First-principles data

| formula | space group | theory | result |
|---|---|---|---|
| orthorhombic Au3 In1 O2 | Pmma | PET-OMat-S (machine-learned potential) | V/N 19.9 Å3/atom |
| monoclinic Al1 In1 N8 Y6 | C2/m | PET-MAD-S 1.6+D3(BJ) (machine-learned potential) | ΔEf -1.68 eV per atom |